Calculations on gaseous CrO(OH)⁻ (quintet, anion of: hydroxooxochromium) with ωB97X-D3(BJ) yield a shortest Cr–O bond length (central atom to ligand) of 1.659 Å, a maximum Cr–O distance (central atom to ligand) of 1.905 Å and a θ_O-Cr-O of 137 deg.